First-principles data

When LiAgTcF₆ (space group P-31c) is calculated with DFT (r2SCAN), the mean atomic volume is 13.8 Å^3/atom.